When V2Cr2C3 (Cmcm) is calculated with r2SCAN, the maximum local moment m_max is 1.47 μ_B, the saturation magnetization is 0.00 T and the absolute spin polarisation at the Fermi level is 0.00 %.